First-principles data

According to r²SCAN, MgSrF4 (No. 36) has a crystal density of 3.94 g/cm3, a formation energy with respect to competing phases of 18 meV/atom and a cohesive energy E_c of 5.18 eV atom⁻¹. Measurements on MgSrF4 (Cmcm) find a density of 3.9 g/cm³ (X-ray density, X-ray powder diffraction).
At the r²SCAN+U level, Ba2CoTeO6 (C2/m) shows a crystal density of 6.63 g/cm3 and a formation energy with respect to competing phases of -52 meV/atom.
At the r²SCAN level, Co15B16As (Cm) shows a crystal density of 7.52 g/cm3, a formation energy with respect to competing phases of 171 meV/atom, a cohesive energy E_c of 5.51 eV atom⁻¹ and a density of states at the Fermi level of 0.36 per eV per atom.
According to r²SCAN+U, Ge2MoO6 (No. 15) has a crystal density of 4.70 g/cm3 and a formation energy with respect to competing phases of 109 meV/atom.
According to r²SCAN+rVV10, ScLiSb (No. 129) has a crystal density of 3.87 g/cm3, a formation energy with respect to competing phases of 186 meV/atom, a cohesive energy E_c of 3.58 eV atom⁻¹ and a density of states at the Fermi level of 0.41 per eV per atom.
According to r²SCAN+rVV10, Ta5Sb4 (No. 87) has a crystal density of 12.35 g/cm3, a formation energy with respect to competing phases of -28 meV/atom, a cohesive energy E_c of 6.10 eV atom⁻¹ and a density of states at the Fermi level of 0.39 per eV per atom.
According to r²SCAN, In5Cd7 (No. 12) has a crystal density of 7.66 g/cm3, a cohesive energy E_c of 1.59 eV atom⁻¹ and a density of states at the Fermi level of 0.35 per eV per atom.
At the r²SCAN level, Fe2Rh (Cmcm) shows a crystal density of 9.22 g/cm3, a formation energy with respect to competing phases of 9 meV/atom, a cohesive energy E_c of 5.11 eV atom⁻¹ and a density of states at the Fermi level of 0.39 per eV per atom.
At the r²SCAN level, Ni32B24C (No. 5) (non-spin-polarized) shows a crystal density of 7.55 g/cm3, a cohesive energy E_c of 5.58 eV atom⁻¹ and a density of states at the Fermi level of 0.386 per eV per atom.
At the r²SCAN+rVV10 level, AlAgTeS (No. 9) shows a crystal density of 4.85 g/cm3, a formation energy with respect to competing phases of 61 meV/atom and a cohesive energy E_c of 3.74 eV atom⁻¹.
According to r²SCAN+D4, Zr2GeAsTe2 (P-4m2) has a crystal density of 6.75 g/cm3, a formation energy with respect to competing phases of 21 meV/atom and a density of states at the Fermi level of 0.25 per eV per atom.
According to r²SCAN, Ta2Cu3Tl3S8 (No. 5) has a crystal density of 5.88 g/cm3, a formation energy with respect to competing phases of -8 meV/atom and a cohesive energy E_c of 4.36 eV atom⁻¹.